First-principles data

[ωB97X-D3(BJ)] CuI + NH3 → CuH(NH2)I (gas phase, oxidative addition): q_Hirshfeld(Cu) in the first reactant = 0.36 e, length of the nitrogen–hydrogen bond that reacts in the second reactant = 1.01 Å, Mayer bond order of the second reactant's reacting nitrogen–hydrogen bond = 1.00, q_Hirshfeld(N) in reactant 2 = -0.33 e